Computed values

LAK on r2SCAN geometries run on reduced-density amorphous InGaZnO₄ (ρ = 5.24 g cm⁻³), Ga atom (neighbours O at 1.82, 1.85 and 1.86 Å; nearest metal Zn at 3.05 Å; 3.14 Å from the defect) with the most spin in its sphere at an O vacancy (charge +1; the missing O was bonded to 2 In and 1 Ga; nearest metals In at 2.4 Å, In at 2.5 Å, Ga at 3.1 Å, Ga at 3.1 Å and In at 3.5 Å) (remark: not checked against measurements; a learned potential made the glass; the isotropic part lacks core polarization; this form is never the stable one in HSE06) finished: isotropic hyperfine parameter for ⁶⁹Ga = 1949 MHz, ⁶⁹Ga principal HFCC (smallest in magnitude) = 1877 MHz, ⁶⁹Ga hyperfine tensor eigenvalue of second-largest magnitude = 1880 MHz, principal ⁶⁹Ga hyperfine coupling constant of largest magnitude = 2090 MHz